Computed values

With r²SCAN, we obtain for CeSi2 (P6/mmm) a density of 5.41 g/cm^3, an energy above the lowest-energy combination of other phases of -13 meV/atom, a crystal binding energy relative to isolated atoms of 5.11 eV per atom and a DOS at the Fermi level of 0.85 per eV per atom. In experiments on CeSi2 (tetragonal, I41/amd), the density is 5.45 g/cm³ (theoretical density).

Calculations on Ga₂Ti₅O₃ (R3m) with r²SCAN yield a density of 5.38 g/cm^3, a crystal binding energy relative to isolated atoms of 5.43 eV per atom and a DOS at the Fermi level of 0.298 per eV per atom.

With r²SCAN, we obtain for BiAl(BO₃)₂ (P3̄1c) a density of 5.75 g/cm^3, an energy above the lowest-energy combination of other phases of 9 meV/atom and a crystal binding energy relative to isolated atoms of 5.98 eV per atom.

Calculations on In₃RhS₆ (Fdd2) with rev-vdW-DF2 yield a density of 4.83 g/cm^3 and an energy above the lowest-energy combination of other phases of 32 meV/atom.

Calculations on Ni2TiSi2O8 (P-1) with r²SCAN+U yield a density of 4.16 g/cm^3.

With GGA-PBEsol, we obtain for La₃Pd₂₀Ge₆ (Fm3̄m) a density of 10.29 g/cm^3, an energy above the lowest-energy combination of other phases of 6 meV/atom and a DOS at the Fermi level of 0.40 per eV per atom.

Calculations on Co₃Rh₂Pd₄ (C2/m) with r²SCAN yield a density of 10.90 g/cm^3, an energy above the lowest-energy combination of other phases of 68 meV/atom, a crystal binding energy relative to isolated atoms of 4.56 eV per atom and a DOS at the Fermi level of 0.69 per eV per atom.

Calculations on Rb2Rh4SiAs3 (P-4m2) with r²SCAN yield a density of 6.14 g/cm^3, an energy above the lowest-energy combination of other phases of 273 meV/atom, a crystal binding energy relative to isolated atoms of 4.10 eV per atom and a DOS at the Fermi level of 0.40 per eV per atom.

Calculations on spinel HgAl₂S₄ with r²SCAN+rVV10 yield a density of 4.68 g/cm^3, an energy above the lowest-energy combination of other phases of -17 meV/atom and a crystal binding energy relative to isolated atoms of 3.91 eV per atom. Experimentally, HgAl2S4 (Fd-3m) has a density of 4.68 g/cm³ (spinel, metastable high-pressure phase, X-ray density).

With r²SCAN, we obtain for NaBC₇ (P2/m) a density of 2.07 g/cm^3, an energy above the lowest-energy combination of other phases of 19 meV/atom, a crystal binding energy relative to isolated atoms of 6.82 eV per atom and a DOS at the Fermi level of 0.01 per eV per atom.

With r²SCAN, we obtain for Hf₃Nb₃Mo₃C₈ (P31m) a density of 9.89 g/cm^3, an energy above the lowest-energy combination of other phases of 62 meV/atom, a crystal binding energy relative to isolated atoms of 7.45 eV per atom and a DOS at the Fermi level of 0.37 per eV per atom.

Calculations on Ir₂AgP₂Cl (I4/mmm) with r²SCAN yield a density of 8.41 g/cm^3, an energy above the lowest-energy combination of other phases of 94 meV/atom, a crystal binding energy relative to isolated atoms of 4.75 eV per atom and a DOS at the Fermi level of 0.30 per eV per atom.